Computed values

PBE0 run on monoclinic ZrO2 (P21/c), Cl on O's site next to La on Zr's site (remark: the host may rearrange around Cl_O(+3); the host may rearrange around La_Zr(+1)) finished: binding energy (positive if they attract) (Cl_O(+3) + La_Zr(+1) → Cl_O–La_Zr(+4)) = 0.90 eV
HSE run on monoclinic gallia, Liᵢ–Be_Ga complex finished: binding energy (positive if they attract) (Fermi level at the host's own trapped hole's level) = 0.16 eV, binding energy (positive if they attract) (Fermi level at mid-gap) = 1.16 eV, binding energy (positive if they attract) (Fermi level at the conduction band's bottom) = 1.16 eV, binding energy (positive if they attract) (between neutral defects) = 4.14 eV
r²SCAN run on α-aluminium oxide, Ti_Al–C_Al complex finished: binding energy (positive if they attract) (C_Al(+1) + Ti_Al(+1) → C_Al–Ti_Al(+2)) = 0.57 eV
PBE0 run on o-hafnium dioxide (Pca2₁, #29), Ta_Hf–Mg_Hf complex (remark: some electrons of Mg_Hf–Ta_Hf(-7) may be the host's own; Mg_Hf–Ta_Hf(-7) may not be converged; some electrons of Ta_Hf(-5) may be the host's own; Ta_Hf(-5) may not be converged) finished: binding energy (positive if they attract) (Mg_Hf(-2) + Ta_Hf(-5) → Mg_Hf–Ta_Hf(-7)) = -1.36 eV
r²SCAN run on alpha-quartz germanium oxide, Hf_Ge–Al_Ge complex (remark: the host may rearrange around Al_Ge–Hf_Ge(+1)) finished: binding energy (positive if they attract) (Al_Ge(+1) + Hf_Ge(0) → Al_Ge–Hf_Ge(+1)) = 0.04 eV
r²SCAN run on zircon (ZrSiO₄), P_Si–N_O complex (remark: the host may rearrange around N_O–P_Si(+3)) finished: binding energy (positive if they attract) (N_O(+2) + P_Si(+1) → N_O–P_Si(+3)) = -0.83 eV
PBE0 run on α-quartz silicon(IV) oxide, V_Si–As_Si complex (remark: As_Si–v_Si(-5) can rearrange into a lower defect; the host may rearrange around As_Si–v_Si(-5); As_Si–v_Si(-5) may not be converged; v_Si(-4) may not be converged) finished: binding energy (positive if they attract) (As_Si(-1) + v_Si(-4) → As_Si–v_Si(-5)) = -0.90 eV
HSE run on cadmium(II) telluride, P_Te–As_Te complex finished: binding energy (positive if they attract) (Fermi level at mid-gap) = -0.31 eV, binding energy (positive if they attract) (Fermi level at the conduction band's bottom) = -0.31 eV, binding energy (positive if they attract) (between neutral defects) = 0.57 eV